Crystal & Space group & Theory & Remark & E_mix (ref. SiGe and SiC, both Pm) [meV atom⁻¹] \\
\hline
Si8GeC7 & Pm & GGA-PBE & doubtful: the cell and its end members may not have kept one structure & 25.74 \\